| crystal | symmetry | case | functional | remark | result |
|---|---|---|---|---|---|
| Pt<sub>3</sub>Ta | Fm-3m | - | PBEsol+SOC | - | lowest zone-centre optic mode frequency (negative when imaginary) 91.09 cm-1 |
| CoNi<sub>2</sub> | C2/m | -3% uniaxial strain along [010] | MEAM (force field) | - | E<sub>strain</sub> 5.133 meV atom⁻¹; tension-positive uniaxial stress -4.873 GPa |
| BaLi<sub>2</sub>Sb<sub>2</sub>Sr | P-3m1 | - | r2SCAN meta-GGA | - | CBM effective mass 0.40 mₑ |
| CdNi<sub>4</sub>Y | F-43m | - | PET-OMat-S (machine-learned potential) | - | isotropic aggregate V<sub>P</sub> 5.060 km/s; polycrystalline transverse sound velocity 2.733 km/s; Debye characteristic temperature from elastic data 373.1 K |
| C18H14O2Se2 | P-1 | +1.5% biaxial strain in the (001) plane | HSE06+D3 | - | longest C–neighbour distance in the first coordination sphere 1.425 angstrom; strain component in the direction normal to (001) -1.690 % |
| Ag<sub>2</sub>O<sub>4</sub>PbSn | P-6m2 | at 6 GPa | AM05 | doubtful: the gap is so narrow that the bands may be crossed or inverted | calculated minimum direct band gap 0.436 eV |
| CuLuO<sub>2</sub> | R-3m | -2.4% uniaxial strain along [1-100], other dimensions held | r2SCAN meta-GGA | - | E<sub>strain</sub> 6.155 meV atom⁻¹; tension-positive uniaxial stress -4.986 GPa |
| TaMoN2 | Pmm2 | - | DFT (PBEsol) | - | formation energy from the elements -0.96 eV atom⁻¹ |